Simulation summary

VSbO4 (P21/c) | r²SCAN+rVV10 | average volume per atom: 15.1 Å³/atom
Ba2Sr2GeTe2 (Fdd2) | r²SCANh | average volume per atom: 37.4 Å³/atom